First-principles data

When RuInGa2 (space group P21/c) is calculated with r²SCAN+rVV10, the compression modulus is 115 GPa.
We ran r2SCAN on InKO$_{2}$ (space group R-3m) and found that its compression modulus is 101 GPa.
We ran r2SCAN on MgHfO2 (space group R3m) and found that its compression modulus is 194 GPa.
We ran r²SCAN+rVV10 on AsO$_{4}$SbZn (space group Pbam) and found that its compression modulus is 62 GPa.
We ran PBEsol on AcHg$_{2}$ (space group Imma) and found that its compression modulus is 57 GPa.
When Nb6MoB8C3 (space group P-3m1) is calculated with r2SCAN, the compression modulus is 306 GPa.
When Cu$_{3}$PS$_{2}$Se$_{2}$ (space group Pmn2$_{1}$) is calculated with r²SCAN+rVV10, the compression modulus is 83 GPa.
When CuNb$_{2}$O$_{6}$ (space group P222) is calculated with r²SCAN+U, the compression modulus is 159 GPa.
When Hf$_{4}$N$_{2}$Rh (space group I4/mmm) is calculated with PBEsol, the compression modulus is 212 GPa.
We ran r2SCAN on Ag$_{4}$La$_{2}$Te$_{8}$ThTl$_{2}$ (space group C2/m) and found that its compression modulus is 29 GPa.
When FNSi (space group P6$_{3}$mc) is calculated with r²SCAN+rVV10, the compression modulus is 85 GPa.
We ran r2SCAN on Ba$_{2}$C$_{3}$ (space group I-43d) and found that its compression modulus is 48 GPa.
We ran PBEsol on GaGe$_{2}$Ni$_{3}$ (space group P6/mmm) and found that its compression modulus is 156 GPa.
When BaCu$_{2}$O$_{2}$ (space group I4$_{1}$/amd) is calculated with r²SCAN+U, the compression modulus is 76 GPa.
When Zr5In3B (space group P63/mcm) is calculated with PBEsol, the compression modulus is 107 GPa.
We ran r2SCAN on Al$_{3}$N$_{5}$SiZn (space group P222$_{1}$) and found that its compression modulus is 214 GPa.